## 4H-silicon carbide (space group P63mc), Mn(Si), 4H, charge state 0, S = 3/2, hexagonal Si site, approximately C_3v symmetry
HSE06 hybrid DFT results
remark: may be spin-contaminated
combined contribution of all carbon atoms to the net spin magnetisation: -0.55 electrons
combined contribution of all manganese atoms to the net spin magnetisation: 3.38 electrons
combined contribution of all silicon atoms to the net spin magnetisation: 0.17 electrons